Simulation summary

Q: What does HISS give for interstitial fluorine in amorphous indium zinc oxide (In:Zn = 1:5) (fluoride site in the -1 state, F bound to 3 Zn (2.04, 2.16, 2.33 Å), EF at the CB edge, vs. ½F2) (remark: a learned potential made the glass; not checked against measurements; one site in one model)?
A: The formation energy (charge -1) is -3.57 eV.

Task: estimate the r²SCAN + Boltzmann transport with electron-phonon scattering result for CsCl-type CaTl [Pm-3m] (remark: this method missed its lab check).
Answer: phonon-limited resistivity at 295 K 15.9 μΩ cm and electron mean free path at 295 K, as ρλ over the phonon-limited resistivity 7.38 nm

Task: estimate the DFT (r2SCAN) result for substitutional Ta on the Hf site (Ta(Hf)) in ferroelectric orthorhombic hafnia (total magnetic moment 0 μB for q = -3 and 1 μB for q = -4) (remark: from an extrapolated curve; such values missed their lab check).
Answer: relaxation energy (charge -4, from the geometry of charge -3) 0.87 eV and Huang Rhys factor (charge -4, from the geometry of charge -3) 45

Task: estimate the harmonic transition-state theory on r²SCAN+rVV10//rev-vdW-DF2 result for the reaction cyclo[C(C)CCHC(CC)CHCH]* → CCHC(CC)CHCHCC* on Ru(0001) precovered with 9.8 O per nm² (supercell area of 1.02 nm²) (remark: the same calculation in rev-vdW-DF2 missed its lab check on clean surfaces' barriers; the layer rearranges into a higher form than its reference, and a lower one may exist).
Answer: log10 of the forward rate constant in s⁻¹ (200 °C) 0.8, log10 of the forward rate constant in s⁻¹ (300 °C) 3.1 and log10 of the forward rate constant in s⁻¹ (400 °C) 4.8

Task: estimate the r²SCAN+rVV10 result for a loss peak (mostly the O-H stretch of hydrogen-bonded OH bonded to two Al; the higher in wavenumber of 2 such) in the infrared difference spectrum (after less before, reacting groups only, field normal to the surface, 20 cm-1 line width) of the step O-H* + O-MoF5* → (O)2MoF4* + HF (earlier: MoF6 binds at O-H and loses F as HF) on hydroxylated α-Al2O3(0001) with a bridging OH density of 15.3 nm⁻² (1.4 nm² surface cell) (remark: not checked against measurements; the product may have lower forms).
Answer: infrared intensity lost (per cell, as that of one line of the same height) 62 km/mol

Q: What does r²SCAN on r²SCAN+rVV10 geometries give for a Sn atom (bonded to 4 O) of gaseous tetramethoxotin (Sn(OMe)4) (free gas-phase molecule)?
A: The Bader charge of Sn (ground state) is 2.39 e and the Bader charge of Sn (with the core hole, counting its charge) is 2.66 e.

Q: What does ωB97M-V//ωB97X-D3(BJ) give for gaseous PMe2(NEt2) (name: (diethylamino)dimethylphosphine)?
A: The N 2p share of the orbital emptied by vertical ionization is 65 %, the C 2p share of the orbital emptied by vertical ionization is 18 %, the H 1s share of the orbital emptied by vertical ionization is 8 % and the root-mean-square radius of the orbital emptied by vertical ionization is 1.7 Å.

Q: What does scalar-relativistic r²SCAN give for an isolated pair of neutral Li and Ca atoms (lowest electronic state found, positive if the Ca end is positive)?
A: The dipole moment (0.7 Å apart) is 1.54 D, the dipole moment (0.8 Å apart) is 4.00 D, the dipole moment (0.9 Å apart) is 4.00 D, the dipole moment (1 Å apart) is 3.84 D, the dipole moment (1.1 Å apart) is 4.35 D and the dipole moment (1.2 Å apart) is 4.34 D.

Q: What does RPBE//rev-vdW-DF2 give for the reaction Sc(N(CH3)2)* → Sc* + N(CH3)2* on Al/Sc-terminated Al3Sc(111)?
A: The activation barrier from the adsorbed reactant is 1.22 eV.

Q: What does PBEsol on rescaled r²SCAN geometries give for a freestanding nanowire (growth direction [111], diameter 0.99 nm) of copper [Fm-3m] (42 atoms/cell, 300 K, I ∥ wire axis) (remark: not checked against measurements)?
A: The ballistic conductance is 8.35 G₀, the ballistic conductance per cross-sectional area is 0.840 ×10¹⁵ S/m², the ratio to the bulk's ballistic conductance per area is 0.747 and the ratio to the bulk's conductivity (at the same constant relaxation time) is 0.531.

Task: estimate the rev-vdW-DF2 result for iPr-amd adsorbed on Co/Si-terminated CoSi2(110) (iPr-amd: N,N'-diisopropylacetamidinate).
Answer: shortest bond from adsorbate N to surface Co 1.97 Å, shortest bond from adsorbate N to surface Si 1.84 Å, longest C-C bond length within the adsorbate 1.54 Å and longest C-N bond length within the adsorbate 1.50 Å

Q: What does r²SCAN + T-matrix and Boltzmann transport give for gallium vacancies in indium gallium zinc oxide [R3m] (ordered model, q = -3, n_def = 1×10²⁰ cm⁻³, without phonon-carrier scattering) (remark: this method missed its lab check on dopants that give free carriers; the defect's scattering is probably a little low; the real, disordered material conducts heat much less well; a lower structure may have been missed; this charge state may not be the stable one)?
A: The lattice thermal conductivity at 300 K (perpendicular to c) is 18.3 W/(m K) and the lattice thermal conductivity at 300 K (along c) is 14.8 W/(m K).

Task: estimate the CCSD(T)//ωB97X-D3(BJ) result for the capture of a free electron by vapor-phase Ni(C2H4)(CO) with dissociation to Ni(CO)⁻ + C2H4 (remark: not checked against measurements; some of this molecule's thresholds have a large triples correction).
Answer: thermochemical threshold energy at 0 K 1.00 eV

Q: What does HSE06+rVV10 on r²SCAN+rVV10 geometries give for one K atom on a free-standing trigonal-prismatic (1H) MoSe2 monolayer with two adjacent Se top-bottom pairs missing (as-landed position, N_sheet = 77 with PBC)?
A: The highest filled level relative to the vacuum (on the atom's side) is -4.74 eV and the lowest empty level relative to the vacuum (on the atom's side) is -3.89 eV.

Task: estimate the DFT (r2SCAN) result for a Ga atom (bonded to 4 O; 3.42 Å from the defect) at an O vacancy holding two H (charge 0; as two H on metals; the missing O was bonded to 1 Ga and 3 Zn; nearest metals Zn at 1.7 Å, Zn at 1.9 Å, Zn at 1.9 Å, Ga at 2.4 Å and In at 3.5 Å) in a-InGaZnO (In:Ga:Zn = 1:2:1) (remark: such values missed their lab check; a learned potential made the glass; includes a lasting rearrangement of the glass).
Answer: quadrupole coupling C_Q of ⁷¹Ga 13.2 MHz and field-gradient asymmetry η 0.80

Q: What does DD-RSH-CAM give for substitutional Nb on the La site (Nb(La)) in hexagonal lanthana?
A: The zero phonon line (hole capture at charge +1) is 4.50 eV, the relaxation energy (hole capture at charge +1) is 1.45 eV, the mean phonon energy (hole capture at charge +1) is 62 meV, the lower bound on the Huang Rhys factor (hole capture at charge +1) is 23.5, the classical barrier to nonradiative capture (hole capture at charge +1) is 1.61 eV and the emission peak if radiative (hole capture at charge +1) is 3.05 eV.

Q: What does transition-state theory on rev-vdW-DF2//r²SCAN+rVV10 give for the etch step Cl2(g) → Cl (on 1 O) + Cl (on 1 Ti) (Cl2 breaking its Cl-Cl bond) on bare anatase TiO2(101) (1.16 nm² cell) (remark: not checked against measurements)?
A: The log10 of the rate of crossing the barrier in s⁻¹ (from the gas at 1 Torr, per free site, 25 °C) is -5.6, the log10 of the rate of crossing the barrier in s⁻¹ (from the gas at 1 Torr, per free site, 250 °C) is -2.2, the log10 of the rate of crossing the barrier in s⁻¹ (from the gas at 1 Torr, per free site, 600 °C) is -0.3, the log10 of the rate constant of crossing the barrier in s⁻¹ (from the adsorbed state, 25 °C) is -1.3, the log10 of the rate constant of crossing the barrier in s⁻¹ (from the adsorbed state, 250 °C) is 4.4 and the log10 of the rate constant of crossing the barrier in s⁻¹ (from the adsorbed state, 600 °C) is 7.4.

Q: What does DFT (r2SCAN) give for substitutional Ta on the Si site (Ta(Si)) in beta-silicon nitride [P6_3/m] (total magnetic moment 1 μB for q = 0 and 0 μB for q = -1) (remark: the spin is unsure)?
A: The mass-weighted displacement ΔQ between the charge states (0/-1) is 2.34 amu^½ Å and the largest displacement of an atom between the charge states (0/-1) is 0.17 Å.

Task: estimate the DLPNO-CCSD(T)/CBS//B3LYP-D4 plus ωB97M-V/SMD solvation result for Si-Si bond cleavage in Si(SiH3)F2-SiH3 (a cluster model of silicon) by HF in aqueous solution (plus 4 explicit H2O, etchant conc. 1 M, proceeding associatively) (remark: this method missed its lab check; the change with temperature is unreliable).
Answer: log10 of the Eyring rate per bond in s⁻¹ (80 °C, 1 mol/L of etchant) 0.0

Task: estimate the PBE0-D3(BJ) result for gaseous FeCpMe(CO)2.
Answer: dipole moment 2.85 D, HOMO energy -6.81 eV, calculated HOMO-LUMO gap 6.23 eV, zero-point energy 368.3 kJ/mol, standard entropy at 298 K 422 J/(mol K) and harmonic wavenumber of the strongest infrared band 2082 cm-1

Task: estimate the optB88-vdW//rev-vdW-DF2 result for the reaction Rh(acac)(cod)* → Rh(cyclo[CH2CH2CHCHCH2CHCHCH])(acac)* + H* on Rh(111) precovered with 0.6 acac per nm² (1.57 nm² cell, acac: acetylacetonate, cod: 1,5-cyclooctadiene) (remark: the same calculation in rev-vdW-DF2 missed its lab check on clean surfaces' barriers).
Answer: activation barrier from the adsorbed reactant 0.74 eV, energy of the transition state relative to the gas-phase reactant -2.01 eV and energy of the transition state less that on the clean surface, both relative to the gas -0.16 eV

Task: estimate the transition-state theory on optB88-vdW//r²SCAN+rVV10 result for the reaction O-H* + SiMe2(NMe2)2 → O-SiMe2(NMe2)* + HNMe2 (SiMe2(NMe2)2 = bis(dimethylamino)dimethylsilane) on a-Ta2O5 (4.7 OH/nm²) (at a gas pressure of 10 Pa, in a 1.27 nm² simulation cell) (remark: r2SCAN+rVV10 missed its lab check on sticking probabilities; a lower path may exist; one patch of a glass that a learned potential made; the saddle may be that of another motion; the slab has a lower form; with estimated vibrations).
Answer: Arrhenius activation energy of the reaction from the adsorbed state (250 °C) 0.51 eV, log10 of the rate constant of the reaction from the adsorbed state in s⁻¹ (250 °C) 9.6, log10 of the reverse rate constant in s⁻¹ (250 °C) 2.8 and log10 of the reaction probability per collision (250 °C) 0.0

Task: estimate the PBE0-D3(BJ) result for the gas-phase reaction GaH3 + H2S → GaH2(SH) + H2.
Answer: magnitude of the transition state's imaginary frequency 1103 cm-1, S-H distance in the transition state (breaking bond) 1.636 Å, Ga-H distance in the transition state (breaking bond) 1.716 Å, H-H distance in the transition state (forming bond) 1.111 Å and Ga-S distance in the transition state (forming bond) 2.469 Å

Task: estimate the PBEsol on rescaled r²SCAN geometries result for the V_C–H complex in tungsten carbide [P-6m2] (remark: not checked against measurements).
Answer: log10 of the vacancies per host atom needed to trap half of the H (100 °C) -8.0, log10 of the vacancies per host atom needed to trap half of the H (400 °C) -4.8 and log10 of the vacancies per host atom needed to trap half of the H (800 °C) -3.3

Task: estimate the r²SCAN ΔSCF on r²SCAN+rVV10 geometries result for a surface O atom (bonded to H and Si, and to Al of the adsorbate; 0.1 Å below the adsorbate-free surface's top heavy atom) beside the adsorbed product of the step O-H* + AlMe2(OiPr) → O-AlMe(OiPr)* + CH4 on α-cristobalite SiO2(101) with 4.9 single silanols per nm² (coverage 0.61 per nm²) (remark: its lab check passed, but had no case like this; the product may have lower forms).
Answer: core-level O 1s binding energy (from the vacuum level of the adsorbate-free surface, calibrated to one measured line) 539.99 eV, core-level O 1s binding-energy shift (relative to the substrate's own line) 2.02 eV, initial-state part of the O 1s shift (relative to the substrate's own line) 1.72 eV and final-state (screening) part of the O 1s shift (relative to the substrate's own line) 0.30 eV

Q: What does DFT (r2SCAN) give for an O atom (bonded to 4 In; to 4 In and 1 Zn without the defect; 3.76 Å from the defect) at an O vacancy (charge +2; the missing O was bonded to 3 In and 1 Ga; nearest metals Ga at 2.2 Å, In at 2.3 Å, In at 2.4 Å, In at 2.5 Å and Zn at 3.2 Å) in a-InGaZnO (In:Ga:Zn = 3:1:2) (remark: not checked against measurements; a learned potential made the glass; without the cell's charged background, about 0.2 eV higher per unit of positive charge; with the core hole its sign may differ)?
A: The initial-state O 1s binding-energy shift (relative to its element's mean in the defect-free film) is 0.13 eV and the initial-state O 1s binding-energy shift (relative to the same atom without the defect) is 0.47 eV.

Q: What does a collision-limit estimate on ωB97M(2)//PBE0-D3(BJ) give for the gas-phase reaction Rh(EtCp)(C2H4)2 → Rh(C2H4)2 + EtCp (remark: not checked against measurements; far from the other functionals)?
A: The log10 of an upper bound on the high-pressure rate constant in s⁻¹ (200 °C) is -21.7, the log10 of an upper bound on the high-pressure rate constant in s⁻¹ (300 °C) is -14.3 and the log10 of an upper bound on the high-pressure rate constant in s⁻¹ (400 °C) is -9.1.

Task: estimate the PBE0-D3(BJ) result for the gas-phase reaction P(nPr)3 → PH(nPr)2 + propene.
Answer: magnitude of the transition state's imaginary frequency 1232 cm-1, C-H distance in the transition state (breaking bond) 1.646 Å, P-C distance in the transition state (breaking bond) 2.169 Å and P-H distance in the transition state (forming bond) 1.561 Å

Q: What does DFT (LDA) give for the noncentrosymmetric orthorhombic Pca2₁ polymorph of ZrO2 ((001) thin film, 0% biaxial misfit strain, collective polarization reversal with O²⁻ moving across the cation layers, via space group Pbcm) (remark: the same calculation in r2SCAN+rVV10 missed its lab check; real films switch at far lower fields)?
A: The intrinsic coercive field from the path's steepest slope (forward) is 14.6 MV/cm and the intrinsic coercive field from the path's steepest slope (backward) is 14.6 MV/cm.

Q: What does LAK on r²SCAN geometries give for a Ga atom (neighbours O at 1.90, 1.95, 1.96, 2.00, 2.02 and 2.05 Å; nearest metal Ga at 2.78 Å; 4.7 Å from the defect) at an O vacancy holding one H (charge 0; as H on metal; the missing O was bonded to 3 Ga; nearest metals Ga at 1.6 Å, Ga at 1.8 Å, Ga at 2.3 Å, Ga at 3.4 Å and Ga at 3.5 Å) in gallium zinc oxide (amorphous, 5 Ga per 1 Zn) (remark: a learned potential made the glass; this form is never the stable one in HSE06)?
A: The net s spin on the atom (in its PAW sphere) is 0.003 electrons, the net p spin on the atom (in its PAW sphere) is 0.003 electrons and the net d spin on the atom (in its PAW sphere) is 0.001 electrons.

Task: estimate the PBEsol ΔSCF on r²SCAN+rVV10 geometries result for an O atom (bonded to N, and to Al of the surface) of intact adsorbed NO on bare (110) face of NiAl (θ = 1.08 nm⁻²) (remark: its lab check passed, but had no case like this).
Answer: core-level O 1s binding energy (from the Fermi level, calibrated to one measured line) 530.82 eV

Task: estimate the hybrid DFT (HSE06) result for interstitial O in beta-Ga2O3 [C2/m] (charge +1, spin 1/2, about C1 symmetry, nucleus: Ga with 4 O at 1.83 to 1.88 Å, 2.84 Å from the atom with the most spin) (remark: the isotropic part lacks core polarization).
Answer: isotropic ⁶⁹Ga hyperfine coupling a -7.04 MHz and axial ⁶⁹Ga hyperfine coupling b (A∥ = a + 2b) 0.28 MHz